Simulation summary

Compound; Symmetry; Functional; Magnetic moment [μB/atom]
VO(PO4); P4/nmm; r²SCAN; 0.00